Simulation summary

| Formula | Space group | Theory | Remark | Formation energy referenced to the Pm phases of MgCd4ZnSe6 and MgCd4ZnS6 [meV atom⁻¹] |
|---|---|---|---|---|
| MgCd4ZnSe5S | Pm, No. 6 | BLYP | doubtful: it includes the strain energy of another functional's geometry | 5.088 |